At the r2SCAN level, the MgSc₂MnO₆(112̄0) surface (R3̄) (5.3 Å film) shows a calculated energy band gap of 1.6 eV. According to PBE0@PBE, Ag2BrI (P63mc) has a calculated energy band gap of 2.9 eV. According to HSE06, the (101) surface of Hf3Si2 (P4/mbm) (8.0 Å film) has a calculated energy band gap of 0.0 eV. According to BLYP, Au₄In₃Sb (Pmm2) has a calculated energy band gap of 0.0 eV. According to HISS, the Mg₄Au₃In(101̄0) surface (R3̄m) (6.8 Å film) has a calculated energy band gap of 0.0 eV. According to HSE06, the HfPd₄Zn₅(101) surface (P4/mmm) (9.1 Å film) has a calculated energy band gap of 0.0 eV. According to r2SCAN, the KNaZnO₂(010) surface (C2/c) (9.6 Å film) has a calculated energy band gap of 1.6 eV. According to TASK, the CaSn₂Te₃(101̄0) surface (P3̄m1) (7.7 Å film) has a calculated energy band gap of 1.1 eV. According to PBEsol, In2S3 (P21/m) has a calculated energy band gap of 1.2 eV. When In2S3 (β, I41/amd) is measured, the band gap is 2.1 eV (indirect). At the HSE06 level, the Pd₃Te(110) surface (I4̄) (14.4 Å film) shows a calculated energy band gap of 0.0 eV. In experiments on bulk Pd3Te (phase not stated), the band gap is 0 eV (a metal, no gap). At the HSE06@PBE level, Mg₂Zn₄InGa₃O₁₂ (Pm) shows a calculated energy band gap of 2.7 eV. According to HSE06+D3, a two-dimensional structure of indium tribromide (C2/m) (2 layers) has a calculated energy band gap of 4.1 eV. At the r2SCAN level, TiRh₂Pd (P4/mmm) shows a calculated energy band gap of 0.0 eV. At the PBEsol+DMFT level, TaMnGe (P6̄2m) shows a calculated energy band gap of 0.0 eV. At the MS-B86bl level, Nb₅S₄ (I4/m) shows a calculated energy band gap of 0.0 eV. According to DD-PBE0, Cu₂I₄BrCl (Pm) has a calculated energy band gap of 1.3 eV.